DFT results

* slab model of the orthorhombic Pca21 ZrO2 (001) surface (free-standing, 6 cation layers), polar axis c, with 1 × (O replaced by N on the positive face and O replaced by F on the negative face) per 27 Å² cell: r2SCAN+rVV10 (remark: not checked against measurements) cation interlayer distance d_1,2, counted from the positive polar face 2.211 angstrom, cation interlayer distance d_2,3, counted from the positive polar face 2.584 angstrom, cation interlayer distance d_3,4, counted from the positive polar face 2.522 angstrom, cation interlayer distance d_4,5, counted from the positive polar face 2.556 angstrom, cation interlayer distance d_5,6, counted from the positive polar face 2.516 angstrom